Calculated properties

1. gas-phase dissociative electron attachment e⁻ + SbMe2(NHtBu) → SbMe(NHtBu)⁻ + CH3: ωB97M-V//ωB97X-D3(BJ) (remark: not checked against measurements) 0 K thermochemical threshold energy 1.53 eV
2. gas-phase dissociative ionization e⁻ + Ta(NtBu)(NMe2)3 → Ta(NtBu)(NMe2)2 + NMe2⁺ (rearranged) + 2 e⁻: PBE0-D3(BJ)//ωB97X-D3(BJ) (remark: not checked against measurements) 0 K thermochemical threshold energy 9.76 eV
3. gas-phase dissociative electron attachment e⁻ + RhCp(NCMe) → Rh(NCMe) + Cp⁻, NCMe: acetonitrile: r2SCAN-D4//ωB97X-D3(BJ) (remark: not checked against measurements) 0 K thermochemical threshold energy 1.99 eV
4. the gas-phase ion-pair formation e⁻ + MoO2H(iPr-amd) → MoO2H⁻ + iPr-amd⁺ (rearranged) + e⁻, iPr-amd: N,N'-diisopropylacetamidinato: r2SCAN-D4//ωB97X-D3(BJ) (remark: not checked against measurements) 0 K thermochemical threshold energy 8.06 eV